In2PSb (I-42d); r2SCAN+rVV10; reciprocal of the direction-averaged inverse hole effective mass 0.078 m0
I4 K2 Se1 (I4/mmm); r2SCAN+SOC; reciprocal of the direction-averaged inverse hole effective mass 3.618 m0
Cs4 F5 Rb1 (C2/m); DFT (PBEsol) (remark: doubtful); reciprocal of the direction-averaged inverse hole effective mass 2.194 m0
CaZrO<sub>3</sub> (calcium zirconate) (R-3); HSE06 hybrid DFT (remark: doubtful); reciprocal of the direction-averaged inverse hole effective mass 2.375 m0
Rb3K3Hg3TeSe2 (Imm2); r2SCAN meta-GGA (remark: doubtful); reciprocal of the direction-averaged inverse hole effective mass 0.719 m0
GaPOSe3 (P1); r2SCAN+D3(BJ) (remark: doubtful); reciprocal of the direction-averaged inverse hole effective mass 1.190 m0
O5 S3 Sc4 (Cm); DFT (PBEsol) (remark: doubtful); reciprocal of the direction-averaged inverse hole effective mass 0.892 m0
Br2 Cd1 O2 Sn2 (C2/m); DFT-LDA; reciprocal of the direction-averaged inverse hole effective mass 0.851 m0
H1 Te2 Y1 (P2<sub>1</sub>/m); GLLB-SC; reciprocal of the direction-averaged inverse hole effective mass 0.387 m0
Cs4 I2 O1 (I4/mmm); r2SCAN meta-GGA (remark: doubtful); reciprocal of the direction-averaged inverse hole effective mass 1.107 m0
PbCd2Te3 (Cc); mTASK; reciprocal of the direction-averaged inverse hole effective mass 0.785 m0
Ba1 In2 P2 (R-3m); r2SCAN meta-GGA; reciprocal of the direction-averaged inverse hole effective mass 0.116 m0; G<sub>VRH</sub> 34.30 GPa; polycrystalline Young's modulus (Hill) 84.68 GPa; elastic constant C<sub>11</sub> 103.0 GPa; elastic constant C<sub>12</sub> 23.73 GPa
Mg1 O2 Sr1 (P4/nmm); r2SCAN+rVV10 (remark: doubtful); reciprocal of the direction-averaged inverse hole effective mass 1.501 m0
Cd2 Cl1 I5 Mn1 (Cm); rVV10 (remark: doubtful); reciprocal of the direction-averaged inverse hole effective mass 0.725 m0
S3 Se3 Te2 W4 (P1); r2SCAN+rVV10; reciprocal of the direction-averaged inverse hole effective mass 0.870 m0
Ba1 F5 Lu1 (P4/mmm); DFT (PBEsol); reciprocal of the direction-averaged inverse hole effective mass 2.543 m0; G<sub>VRH</sub> 50.65 GPa; polycrystalline Young's modulus (Hill) 129.5 GPa; elastic constant C<sub>11</sub> 191.4 GPa; elastic constant C<sub>12</sub> 74.44 GPa